r²SCAN predicts that Ni16P32Se (space group R3) (non-spin-polarized) has an enthalpy of formation of -0.4 eV atom⁻¹.

band alignment in G0W0 (on r²SCAN's bands) predicts that the (0 1 0) facet of pyroxene-type BiGaO3 (remark: about 1.7 eV less on a face of like energy) has a ΔEc relative to InP (G0W0, most stable surface) of 2.14 eV.

r²SCAN predicts that the (2 0 1) facet of LiY2Si2 (space group P4/mbm) has a surface energy σ of 1.1 J m⁻².

r²SCAN predicts that Dy5Tl3 (space group I4/mcm) has a K0 of 60 GPa.

rev-vdW-DF2 gives ScIn2S4 (space group R-3m) an enthalpy of formation of -1.0 eV atom⁻¹.

HSE predicts that TiV2O4 (space group Cmmm) has an enthalpy of formation of -2.8 eV atom⁻¹.

r²SCAN gives the (01-12) facet of Zn5Al7 (space group P-3m1) a surface energy σ of 0.8 J m⁻².

r²SCAN gives Y3Ni2Ga9 (space group Immm) a G of 63 GPa and a Young's modulus of 155 GPa.

r²SCAN+rVV10 gives the (21-31) facet of LiGa5 (space group P6/mmm) a workfunction of 4.3 eV.

r²SCAN gives the (01-18) surface of Cu8GaAl7O16 (space group R-3m) a surface energy σ of 1.7 J m⁻².

DD-RSH-CAM with spin-orbit coupling gives Cs2S2O6 (space group P6_3mc) a calculated DD-RSH-CAM direct–fundamental gap difference Eg,dir − Eg of 0.00 eV.

r²SCAN predicts that the (2 1 0) facet of Fe13Ge3 (space group Pm-3m) has a surface energy σ of 2.0 J m⁻².